Calculated properties

Q: What does r²SCAN give for Fe substituting for Rh in YbRh2Si2 (I4/mmm) (1 in 10) (remark: doubtful)?
A: The density of states within about 0.4 eV of the Fermi energy is 2.276 states/eV per atom.

Task: estimate the r²SCAN result for a neutral Pb-on-Se antisite (next to 6 Pb) in Pb4SnS3Se2 (Imm2) (30-atom cell).
Answer: mean outward displacement of first-shell atoms from the defect site 0.054 Å and maximum host-atom displacement Δr_max 0.140 Å